Simulation summary

## Zr2Se3S, atomically thin sheet, -1.5% biaxial strain in its plane
PBEsol results
theoretical band gap: 0.17 eV